CsInS2 [I-4m2]; DFT (PBEsol); computed smallest direct gap 1.697 eV
ordered Mg0.75Hg0.25Te [P-43m], under an applied pressure of 8 GPa; rev-vdW-DF2; wavenumber of the lowest-lying optical phonon at the Brillouin zone centre (negative if imaginary) -31.07 cm^-1
GaSbNP [P3m1]; r²SCAN-L; ΔEf 0.09 eV per atom
RbCaH2F [P4/mmm]; PET-MAD-S 1.6 (machine-learned potential) (remark: without LO-TO splitting); top zone-centre optical mode 1159 cm^-1
ZrVAs [I4/mmm]; r²SCAN+D3(BJ)-ATM; computed bandgap energy 0.00 eV
Cd3S2Se [Immm]; WC; density of states within about 0.2 eV of the Fermi energy 0.190 states/eV per atom
zincblende BP; hybrid DFT (HSE06); computed bandgap energy 1.96 eV; vs experiment: band gap 2.02 eV (zinc blende, single crystal, 298 K, indirect, photo-emf at Au contact)
LaCuSi [P-6m2], lattice fixed to that of LaZnSi; DFT (r2SCAN); mean nearest-neighbour distance 2.715 Å; mean distance between the copper site and the 3 closest atoms 2.430 Å